When Ca2PtAl in Amm2, orthorhombic is calculated with DFT-r2SCAN, the ρ_calc is 4.88 g cm⁻³, the energy relative to competing phases is 74 meV atom⁻¹, the cohesive energy is 4.08 eV per atom and the density of states at the Fermi level is 0.51 per eV per atom.

We ran DFT-r2SCAN on YbVO4 in P4/nbm, tetragonal and found that its ρ_calc is 7.08 g cm⁻³, its energy relative to competing phases is 55 meV atom⁻¹ and its cohesive energy is 6.02 eV per atom.